DFT results

r2SCAN+U predicts that Cu3MnRh4O9 (#187) has a net magnetic moment per magnetic atom with unconstrained spin directions of 0.00 μB.
r2SCAN+U gives MnMo2O4 (#227) a net magnetic moment per magnetic atom with unconstrained spin directions of 0.00 μB.
r2SCAN+U gives MnOs2O6 (#60) a net magnetic moment per magnetic atom with unconstrained spin directions of 0.00 μB.
r2SCAN+U gives Cu3SiO4 (#121) a net magnetic moment per magnetic atom with unconstrained spin directions of 0.00 μB.
DFT (r2SCAN) predicts that double perovskite Ba2CaIrO6 has a net magnetic moment per magnetic atom with unconstrained spin directions of 0.00 μB.
r2SCAN+U predicts that CuMoO2 (R-3m) has a net magnetic moment per magnetic atom with unconstrained spin directions of 0.00 μB.
DFT (r2SCAN) gives Ag11Mg11Fe3AlO3F39 (#143) a net magnetic moment per magnetic atom with unconstrained spin directions of 1.67 μB.
r2SCAN+U predicts that Fe3MoO6 (#2) has a net magnetic moment per magnetic atom with unconstrained spin directions of 0.50 μB.
r2SCAN+rVV10 gives Bi2Fe3O7 (#4) a net magnetic moment per magnetic atom with unconstrained spin directions of 0.00 μB.
DFT (r2SCAN) gives KBa2SrCrTiRu2O12 (R3m) a net magnetic moment per magnetic atom with unconstrained spin directions of 0.00 μB.